Computed values

compound	symmetry	case	method	result
Al₁₃Os₄	P1̄	iron on the aluminum site (Fe_Al) (site 7 of 7), 1/26 substitution	PBE	N(E) within ~0.4 eV of EF 0.345 states/eV per atom; near-EF spin polarization -10.38 %; net μ_spin per cell 2.805 μB; max. atomic spin moment ms 2.359 μB
NbNiAl₂	I4̄m2	-	PBE	N(E) within ~0.4 eV of EF 0.810 states/eV per atom